At the DD-PBE0 on HSE06 geometries level, Sr incorporated on the Ga sublattice (SrGa) in hexagonal gallium nitride (charge +1, spin 1, about Cs symmetry, nucleus: Ga with 4 N at 1.91 to 1.96 Å, 1.96 Å from the atom with the most spin, mean of 2 alike) shows a ⁶⁹Ga nuclear quadrupole coupling eQV_zz/h of 21.2 MHz and an integrated spin magnetization in the atom's Voronoi volume of -0.007 electrons.
At the r2SCAN on HSE06 geometries level, a Ga–F defect pair (Ga_Zr–F_i) in monoclinic zirconia (#14) (charge -1, spin 1/2, about C1 symmetry, nucleus: Ga with 4 O at 1.90 to 1.97 Å, part of the defect, 3.56 Å from the atom with the most spin) (remark: this charge is never the stable one) shows a ⁶⁹Ga nuclear quadrupole coupling eQV_zz/h of 23.2 MHz and an integrated spin magnetization in the atom's Voronoi volume of 0.000 electrons.
According to HSE06, a S–vacancy defect pair (SO–VGa) in monoclinic gallium oxide (charge 0, spin 1/2, on the Ga site with 4 O at a mean 1.84 Å and the O site with 3 Ga at a mean 1.87 Å, about C1 symmetry, nucleus: Ga with 6 O at 1.95 to 2.13 Å, 3.43 Å from the atom with the most spin) (remark: a lower, rearranged state exists) has a ⁶⁹Ga nuclear quadrupole coupling eQV_zz/h of -18.4 MHz, an electric field gradient asymmetry parameter of 0.36, an integrated spin magnetization in the atom's Voronoi volume of -0.002 electrons, a l = 0 projected spin population in the atom's PAW sphere of -0.002 electrons and a site-projected net spin of p character (PAW sphere) of -0.002 electrons.
According to HSE06, an As–Ga defect pair (AsSi–GaSi) in quartz (silica) (#154) (charge +1, spin 1/2, about C1 symmetry, nucleus: Ga with 4 O at 1.75 to 1.94 Å, part of the defect, 1.94 Å from the atom with the most spin) (remark: HSE06, which gave the structure, may spread the hole too far; the sign means little, as η is near 1) has a ⁶⁹Ga nuclear quadrupole coupling eQV_zz/h of -48.9 MHz and an electric field gradient asymmetry parameter of 0.94.
According to HSE06, a Hf–Li defect pair (HfIn–LiZn) in IGZO (InGaZnO4) (#10) (Ga and Zn ordered in rows, charge +1, spin 1/2, on the In site with 6 O at a mean 2.19 Å, about C1 symmetry, nucleus: Ga with 5 O at 1.86 to 2.11 Å, 1.97 Å from the atom with the most spin, the higher in isotropic coupling's size of 2 such) has a ⁶⁹Ga nuclear quadrupole coupling eQV_zz/h of 22.1 MHz, an electric field gradient asymmetry parameter of 0.50, an integrated spin magnetization in the atom's Voronoi volume of -0.010 electrons, a l = 0 projected spin population in the atom's PAW sphere of -0.004 electrons, a site-projected net spin of p character (PAW sphere) of -0.009 electrons and a d-projected spin magnetization within the atom's PAW sphere of -0.001 electrons.
At the PBEsol on HSE06 geometries level, an Al–Ga defect pair (AlTi–GaTi) in rutile (titanium dioxide) (charge -1, spin 1/2, about C1 symmetry, nucleus: Ga with 6 O at 1.94 to 2.06 Å, part of the defect, 2.06 Å from the atom with the most spin) (remark: this charge is never the stable one) shows a ⁶⁹Ga nuclear quadrupole coupling eQV_zz/h of -8.78 MHz and an integrated spin magnetization in the atom's Voronoi volume of -0.005 electrons.